Computed values

Within rev-vdW-DF2, SiHCl2 on Si-terminated C54 TiSi2(111) with preadsorbed C6H6 (1.7 nm⁻²) (in-plane cell area 1.82 nm²) is found to have a shortest Si–Ti bond length between adsorbate and surface of 2.61 Å, a shortest bond from adsorbate Si to surface Si of 2.85 Å, an intra-adsorbate Cl–Si bond length of 2.16 Å and an intra-adsorbate Si–H bond length of 1.50 Å.